First-principles data

Calculations on Cu4Cd2SnSiS2Se6 (Cm) with N12-SX (remark: doubtful: it includes the strain energy of another functional's geometry) yield a mixing enthalpy with respect to Cm Cu2CdSnSSe3 and Cm Cu2CdSiSSe3 of 8.135 meV/atom.